SiF3* on Ir(211) by rev-vdW-DF2 => shortest bond from adsorbate Si to surface Ir 2.33 Å, longest F-Si bond length within the adsorbate 1.65 Å
cyclo[CH(Si)CHCHCHCH]* on Si-terminated IrSi(011) (lattice axes b < a < c) by rev-vdW-DF2 => shortest bond from adsorbate Si to surface Ir 2.33 Å, shortest bond from adsorbate Si to surface Si 2.75 Å, shortest bond from adsorbate C to surface Si 1.96 Å, Si-C bond length within the adsorbate 1.96 Å, longest C-C bond length within the adsorbate 1.56 Å